DFT results

| Crystal | Space group | System | expt. | Method | Remark | Mean electron mass [electron masses] |
|---|---|---|---|---|---|---|
| SrPbF6 | R-3 | - | - | hybrid DFT (HSE06) | - | 0.70 |
| barium indium oxide Ba₃In₂O₆ | #139 | +1.5% uniaxial deformation along [100] | - | DFT (PBEsol) | - | 0.31 |
| Cl₄I₂TeTl₂ | #87 | - | - | hybrid DFT (HSE06) | - | 0.84 |
| cadmium aluminum oxide CdAl₂O₄ | #11 | - | - | DFT (r2SCAN) | - | 0.39 |
| AsS | #15 | - | - | DFT (r2SCAN) | doubtful | 0.66 |
| N₉Sb | #148 | - | - | rev-vdW-DF2 | - | 2.50 |
| cesium palladium fluoride Cs₂PdF₆ | #225 | - | - | DFT (PBEsol) | - | 3.13 |
| CO₂-I | - | P = 2 GPa | - | rVV10 | - | 0.73 |
| monoclinic O₃W | #14 | under biaxial strain of +1.5% in the (010) plane, other dimensions fixed | unstrained O3W (P21/c): electron mass = 0.9 m_e (298 K, approximate value) | DFT (PBEsol) | - | 0.35 |
| FLuS | #166 | [0001], [112̄0] shear strain component = +2.25% | - | r2SCAN+D3(BJ)-ATM | doubtful | 0.54 |
| ordered Cs₀.₅Na₀.₅Br | #129 | fixed CsAgBr₂ cell | - | DFT (PBEsol) | - | 0.34 |
| orthorhombic perovskite GeMgO₃ | - | - | - | SG4 | - | 0.38 |
| Br₂Cl₄Rb₂Te | #139 | - | - | WC | - | 0.58 |
| intermetallic YCoZn₄ | #216 | P = 10 GPa | - | DFT (PBEsol) | - | 0.80 |
| sodium thallium indium bromide Na₂TlInBr₄ | #74 | - | - | DFT (LDA) | - | 0.50 |
| hexagonal LiO | #194 | - | - | DFT (LDA) | - | 0.95 |
| In3Al2B3P8 | P222 | +1% biaxial strain in the (010) plane | - | DFT (LDA) | - | 0.56 |
| MgS₆SeZn₆ | #160 | (0001) biaxial strain, ε = +2% | - | DFT (r2SCAN) | - | 0.19 |
| tin platinum oxide SnPtO₄ | #10 | - | - | DFT (r2SCAN) | - | 0.64 |
| LiInGa4Se8 | P-42m | - | - | DFT (r2SCAN) | - | 0.17 |
| BaCaCdP2 | Cmc21 | on the lattice of BaCaZnP2 | - | SG4 | - | 0.35 |
| AsCoO₄ | #30 | - | - | mBEEF | - | 1.25 |
| SSeSi | #14 | -2% uniaxial deformation along [001] | - | rMS-RPBEl | doubtful | 0.72 |
| ordered Al₀.₅Ga₀.₅Te | #8 | (001) biaxial strain, ε = -3% | - | r2SCAN+D3(BJ) | doubtful | 0.28 |
| wurtzite CdSe | P63mc | -2.4% uniaxial strain along [1-100] | unstrained CdSe (wurtzite, P63mc): electron mass = 0.13 m_e (300 K) | OFR2 | - | 0.08 |
| GeHfN₈Si₄ | #6 | - | - | DFT (r2SCAN) | doubtful | 0.81 |
| cubic perovskite O₃SiSr | - | (001) biaxial strain, ε = -0.5% | - | rSCAN | - | 0.34 |
| C4H7BrAtNS2 | Cc | - | - | hybrid DFT (HSE06) | - | 3.10 |
| C₅Si₄Ti | #160 | +2% uniaxial deformation along [11̄00] | - | DFT (PBEsol) | - | 0.50 |
| cadmium tin zinc telluride Cd₂SnZn₂Te₅ | #9 | - | - | DFT (r2SCAN) | - | 0.29 |
| CsH₅KP | #8 | - | - | hybrid DFT (HSE06) | doubtful | 0.86 |
| β-Bi₂O₃ | - | - | - | DFT (r2SCAN) | - | 0.34 |